Calculated properties

## Ag5ScAs [P4/mmm, #123]
DFT (r2SCAN) results
density of states within about 0.2 eV of the Fermi level: 0.503 states/eV per atom

## Zn2Ag3CuSr4 [Cm, #8], -1% (001) biaxial strain
r2SCAN+D3(BJ) results
remark: doubtful
density of states within about 0.2 eV of the Fermi level: 0.458 states/eV per atom

## FeLiSe2 [I-42d, #122]
hybrid DFT (HSE06) results
remark: not the ground state
density of states within about 0.2 eV of the Fermi level: 0.202 states/eV per atom
spin polarisation near the Fermi level: 100 %
largest spin moment on one atom: 2.973 μB

## ordered BaAg2In1.5Ga0.5 [P-4m2, #115], +0.5% [110] uniaxial strain
DFT (PBEsol) results
density of states within about 0.2 eV of the Fermi level: 0.676 states/eV per atom
energy relative to the unstrained cell: 0.021 meV/atom
uniaxial stress, positive in tension: 0.107 GPa